Compound & System & Functional & Average cerium–carbonyl O bond length [Å] & ⟨r(Ce–OH2)⟩ [Å] & Number of H-bonds donated to outer-shell waters & Total number of HBs accepted from the outer solvating waters \\
\hline
aqueous [Ce(C5H7O2)(H2O)6]³⁺ & square antiprismatic, singlet, ligand bound by 2 carbonyl O; ligand, in any protonation state: acetylacetonate & B3LYP-D4/C-PCM with 12 explicit outer waters & 2.260 & 2.459 & 12 & 2 \\